DFT results

At the r²SCAN level, YNiAl<sub>4</sub>(112) (No. 63) (top layer Al, then Ni) shows a workfunction of 4.25 eV.
According to r²SCAN, Sc<sub>4</sub>Mg<sub>3</sub>Ga(101) (No. 123) (top layer Mg, then Sc and Mg) has a workfunction of 3.26 eV.
According to r²SCAN, the (0001) surface of CaZnGe (P63/mmc) (ending in half a plane of Ca over ZnGe) has a workfunction of 1.59 eV.
At the r²SCAN level, Hf<sub>2</sub>TiPd<sub>4</sub>As<sub>4</sub>(001) (No. 6) (top layer a half-occupied layer of As, then Hf) shows a workfunction of 5.00 eV.
At the r2SCAN+rVV10 level, La<sub>5</sub>AuSe<sub>4</sub>(001) (No. 71) (top layer a half-occupied layer of LaSe, then LaSe, LaSe and LaSe) shows a workfunction of 2.22 eV.
According to r²SCAN, Ta<sub>3</sub>B<sub>4</sub>(011) (No. 71) (top layer B, then B and B) has a workfunction of 5.53 eV.
According to r2SCAN+rVV10, Y<sub>8</sub>P<sub>3</sub>Te<sub>4</sub>S(10-11) (No. 166) (top layer a half-occupied layer of Y, then PTe<sub>2</sub>S) has a workfunction of 2.45 eV.
According to r²SCAN, Sr<sub>3</sub>MnN<sub>4</sub>(010) (No. 1) (top layer Sr, then N and Sr) has a workfunction of 2.38 eV.
According to r²SCAN, ordered Sn<sub>0.5</sub>Ge<sub>0.5</sub>(100) (No. 216) (top layer Sn, then Ge) has a workfunction of 4.40 eV.
At the r²SCAN level, Pd<sub>4</sub>Se(100) (No. 114) (top layer Pd, then Pd and Pd) shows a workfunction of 4.78 eV.
At the r²SCAN level, ZnIn<sub>4</sub>Ga(101) (No. 97) (top layer a half-occupied layer of Ga, then In) shows a workfunction of 4.07 eV.
At the r²SCAN level, ScPtAl(100) (No. 62) (top layer Sc, then Al) shows a workfunction of 3.01 eV.
According to r²SCAN, the (001) surface of Cu5Sn2S7 (C2) (ending in half a plane of Cu over S) has a workfunction of 5.64 eV.
At the r²SCAN level, YMnRuGe<sub>2</sub>(001) (No. 119) (top layer Y, then Ge) shows a workfunction of 2.76 eV.
According to r²SCAN, ordered Ta<sub>0.375</sub>Nb<sub>0.625</sub>(001) (No. 123) (top layer Nb, then Ta, Nb, Nb, Ta, Nb and Ta) has a workfunction of 3.62 eV.
At the r²SCAN level, Sc<sub>6</sub>Se<sub>2</sub>S<sub>3</sub>(10-1) (No. 12) (top layer Sc<sub>6</sub>Se<sub>2</sub>S<sub>3</sub>, then Sc<sub>6</sub>Se<sub>2</sub>S<sub>3</sub>) shows a workfunction of 2.90 eV.